Simulation summary

Crystal  Symmetry  System  Functional  Remark  Result
1T-TiTe2  P-3m1  sheet, 1 layer  PBE+D3(BJ)  -  D(E) averaged from about 0.2 eV below to about 0.2 eV above EF 0.493 states/eV per atom
α-manganese telluride  -  (10-10) facet, thickness t = 14.6 Å  DFT (LDA)  not the ground state  D(E) averaged from about 0.2 eV below to about 0.2 eV above EF 0.747 states/eV per atom; spin polarization around the Fermi energy -5.45 %; largest on-site spin moment 4.110 μ_B
strontium titanium niobium oxide (Sr2TiNbO6)  I4/m  (100) facet, thickness t = 11.3 Å  DFT-PBE  -  D(E) averaged from about 0.2 eV below to about 0.2 eV above EF 0.269 states/eV per atom
VZn3  Pm-3m  (111) surface, 4.3 Å film  AM05  -  D(E) averaged from about 0.2 eV below to about 0.2 eV above EF 1.073 states/eV per atom
In2TeSe  P4/mmm  (110) facet, thickness t = 15.3 Å  PW91  -  D(E) averaged from about 0.2 eV below to about 0.2 eV above EF 0.522 states/eV per atom
lanthanum cobalt germanide (LaCo2Ge)  R-3m  -  DFT (LDA)  doubtful  D(E) averaged from about 0.2 eV below to about 0.2 eV above EF 0.743 states/eV per atom
intermetallic Sc2Co  I4/mcm  (101) facet, thickness t = 4.2 Å  DFT-PBE  -  D(E) averaged from about 0.2 eV below to about 0.2 eV above EF 1.144 states/eV per atom
CrB-type calcium monosilicide  -  (001) facet, thickness t = 5.8 Å  PBE+rVV10L  -  D(E) averaged from about 0.2 eV below to about 0.2 eV above EF 1.088 states/eV per atom
L12 PtNi3  Pm-3m  (111) facet, thickness t = 6.3 Å  DFT-r2SCAN  doubtful  D(E) averaged from about 0.2 eV below to about 0.2 eV above EF 0.924 states/eV per atom
ω-zirconium  -  (0001) facet, thickness t = 14.7 Å  DFT (LDA)  -  D(E) averaged from about 0.2 eV below to about 0.2 eV above EF 1.187 states/eV per atom
In  I4/mmm  -  vdW-DF-cx  -  D(E) averaged from about 0.2 eV below to about 0.2 eV above EF 0.450 states/eV per atom; average Fermi velocity 14.68 10⁵ m/s
intermetallic FeNi  P-6m2  (11-20) facet, thickness t = 5.0 Å  vdW-DF-C09  -  D(E) averaged from about 0.2 eV below to about 0.2 eV above EF 1.065 states/eV per atom; spin polarization around the Fermi energy -63.45 %; largest on-site spin moment 3.079 μ_B